r2SCAN + spin-orbit coupling predicts that LiY2AgS4 [P2/m] has a r2SCAN-calculated gap including spin-orbit effects of 2.01 eV.
r2SCAN+U gives ErNiNpO6 [#163] a density of states effective mass for electrons of 44 mₑ, a conduction-band effective DOS at 300 K of 7.2e+21 per cm³, a gap to the next-higher conduction band in the same spin channel of 0.02 eV, a mh* of 17 mₑ, an effective hole mass for density of states calculations of 20 mₑ and an effective valence band density of states (300 K) of 2.2e+21 per cm³.
DFT-r2SCAN gives BaPb3 [#166] a reflectance at 450 nm of 65 %, a reflectance at 550 nm of 65 %, a reflectance at 633 nm of 64 % and a reflectance at 650 nm of 65 %.
DFT-r2SCAN predicts that Zr8Cu3Ag [P4/mmm] has a free-carrier plasma frequency of 3.24 eV, a root mean square (RMS) electron velocity on the Fermi surface of 3.72 ×10⁵ m/s, a resistivity–mean free path product (ρλ) of 19.0 ×10⁻¹⁶ Ω m², a minimum unscreened plasma frequency of 2.77 eV, a ħω_p (max) of 3.45 eV and a ρλ product along the best axis of 15.8 ×10⁻¹⁶ Ω m².
DFT-r2SCAN predicts that Cr6MnFe [#123] has a mean imaginary part of the interband dielectric function from 800 to 2500 nm of 24.
DFT-r2SCAN gives TaPd6Al [#123] (remark: metallic, and in good metals electrons carry most of the heat) a carrier thermal conductivity LσT at 300 K calculated with PBEsol of 46 W m-1 K-1, a B/G ratio of 2.18, a longitudinal acoustic velocity of 5.25 km/s, a speed of sound (transverse waves) of 2.80 km/s, an average sound velocity of 3.13 km/s, a characteristic Debye temperature Θ of 379 K and a lower limit of lattice thermal conductivity of 1.0 W m-1 K-1.
r2SCAN+rVV10 predicts that C10H10Ag3N3O12S2 [Pc] has a number of 4d electrons per silver atom in filled states of 9.9, a mean energy of the filled silver 4d states measured from the valence band edge of -1.42 eV, a number of 2p electrons per carbon atom in filled states of 2.6, a mean energy of the filled carbon 2p states measured from the valence band edge of -5.56 eV, a number of 2p electrons per oxygen atom in filled states of 4.7 and a mean energy of the filled oxygen 2p states measured from the valence band edge of -4.14 eV.
DFT-r2SCAN gives Sc6AlAs2 [#189] a number of 3d electrons per scandium atom in filled states of 1.9, a mean energy of the filled scandium 3d states measured from the Fermi level of -1.69 eV, a number of 3p electrons per aluminum atom in filled states of 2.8, a mean energy of the filled aluminum 3p states measured from the Fermi level of -1.88 eV, a number of 4s electrons per arsenic atom in filled states of 1.6 and a mean energy of the filled arsenic 4s states measured from the Fermi level of -11.64 eV.
r2SCAN+rVV10 gives C12H13N7O3 [P-1] a formation enthalpy of -0.24 eV per atom.
DFT-r2SCAN predicts that Na4Si23 [#223] has an absorption cross section per particle volume (C_abs/V) for a small sphere immersed in water, 400 to 700 nm of 4.3 μm²/μm³ and an absorption cross section per particle volume (C_abs/V) for a small sphere immersed in water, 700 to 1350 nm of 12 μm²/μm³.
DFT-r2SCAN gives Sr2Cu3AuGa4 [#115] a real part of the dielectric function at 633 nm of -15 and an Im(ε) at 633 nm of 13.
r2SCAN+U predicts that MnVF4 [#14] has an elastic constant C44 of 46.6 GPa, an elastic constant C55 of 33.0 GPa, an elastic constant C66 of 64.2 GPa, an elastic constant C15 of 15.8 GPa, an elastic constant C25 of -6.0 GPa and an elastic constant C35 of 18.1 GPa.
r2SCAN+rVV10 gives GeOF2 [P21] an elastic constant C46 of -0.5 GPa.
DFT-r2SCAN gives HfTiAs2 [#187] a free-carrier plasma frequency of 2.44 eV, a root mean square (RMS) electron velocity on the Fermi surface of 3.22 ×10⁵ m/s, a resistivity–mean free path product (ρλ) of 28.7 ×10⁻¹⁶ Ω m², a minimum unscreened plasma frequency of 1.87 eV, a ħω_p (max) of 2.68 eV and a ρλ product along the best axis of 25.0 ×10⁻¹⁶ Ω m².
DFT-r2SCAN gives Ca2Au2InAl3 [#8] an average Bader charge of Ca of 1.37 e, an average Bader charge of Au of -2.65 e, an average Bader charge of In of -0.22 e and an average Bader charge of Al of 0.93 e.
DFT-r2SCAN predicts that K2SnCl2F4 [#139] has an effective mass of electrons of 0.70 mₑ.
r2SCAN+rVV10 shifted to the HSE06 gap gives C12H13BN8 [P21] a threshold energy for direct absorption of 1 per micrometer of 5.23 eV, a theoretical excess of the optical onset over the energy gap of 0.07 eV, a threshold energy for direct absorption of 10 per micrometer of 5.64 eV, an optical absorption coefficient for vertical transitions at a wavelength of 589 nm of 0.00 per μm and a theoretical maximum power conversion efficiency of a 0.5 μm thick solar cell from direct absorption of 0.0 %.
r2SCAN+rVV10 gives Sr3Rh [Cmcm] a width of the energy range where the principal components of Re ε differ in sign of 0.00 eV and a mean imaginary part of the interband dielectric function from 800 to 2500 nm of 24.
DFT-r2SCAN predicts that Mg3Au4Al [P4/mmm] has a principal EFG component Vzz at the Al site of 0.46 ×10²¹ V/m², a quadrupole asymmetry parameter for aluminum of 0.00, an Al quadrupolar coupling constant CQ (absolute value) of 1.64 MHz and a highest-frequency Al NQR line of 0.491 MHz.
r2SCAN+rVV10 predicts that C11H13BrN2O2S2 [#2] has a cell volume per atom of 10.8 Å³/atom.
DFT-r2SCAN predicts that Hf2ZrFe3 [#123] has a free-carrier plasma frequency of 3.59 eV, a root mean square (RMS) electron velocity on the Fermi surface of 4.87 ×10⁵ m/s, a resistivity–mean free path product (ρλ) of 19.4 ×10⁻¹⁶ Ω m², a minimum unscreened plasma frequency of 2.72 eV, a ħω_p (max) of 3.95 eV and a ρλ product along the best axis of 16.0 ×10⁻¹⁶ Ω m².
DFT-r2SCAN gives CrGeON [Pmc21] a K0 of 42 GPa.
DFT-r2SCAN predicts that Fe4Rh3Pd2 [#12] has a NN Fe–Rh separation of 2.48 angstrom, a first-neighbor distance r(Fe–Fe) of 2.50 angstrom and a NN Fe–Pd separation of 2.59 angstrom.
DFT-r2SCAN predicts that RbK2PtO4 [#119] has an average Bader charge of Rb of 0.85 e, an average Bader charge of K of 0.85 e, an average Bader charge of Pt of 1.39 e and an average Bader charge of O of -0.99 e.
DFT-r2SCAN predicts that PaFeSi2 [Pnma] has a magnitude of the Pa spin magnetic moment with spin-orbit coupling of 0.15 Bohr magnetons and a magnitude of the Fe spin magnetic moment with spin-orbit coupling of 0.97 Bohr magnetons.
DFT-r2SCAN gives Y3PtZn3 [Imm2] a NN Pt–Zn separation of 2.53 angstrom, a first-neighbor distance r(Zn–Zn) of 2.57 angstrom, a NN Y–Pt separation of 2.89 angstrom and a NN Y–Zn separation of 2.98 angstrom.
r2SCAN+rVV10 gives Ag2AsSe5 [#1] a G of 7.0 GPa, a modulus of elasticity of 19.1 GPa, a Poisson's ratio ν of 0.36, a calculated density of 5.20 g cm⁻³, a bulk modulus under hydrostatic loading of 19.5 GPa and a Ranganathan–Ostoja-Starzewski anisotropy index of 2.4.
GW (G₀W₀@r2SCAN) predicts that P4ON6 [#58] has a theoretical smallest valence-to-conduction band separation at the same k-point of 7.46 eV, a quasiparticle weight at the valence band maximum of 0.80 and a spectral weight of the quasiparticle peak at the CBM of 0.83.
DFT-r2SCAN gives Li2Ag2MgCl6 [#12] a formation enthalpy of -1.56 eV per atom.
DFT-r2SCAN gives YRhP [#109] a mean Bader basin volume V_Bader of Y of 14.6 Å^3, a mean Bader basin volume V_Bader of Rh of 20.9 Å^3 and a mean Bader basin volume V_Bader of P of 19.8 Å^3.
DFT-r2SCAN predicts that CuZn2AlSe4 [#121] has a mn* parallel to the (001) plane of 0.15 mₑ and a c-axis electron effective mass of 0.15 mₑ.
r2SCAN + spin-orbit coupling predicts that C8H5N4NaO4 [#2] has a hole-band spin splitting of 0.00 meV, a linear-in-k valence-band spin-splitting parameter of 0.00 eV Å, a conduction-band spin splitting of 0.00 meV and a spin-splitting coefficient α for conduction electrons of 0.00 eV Å.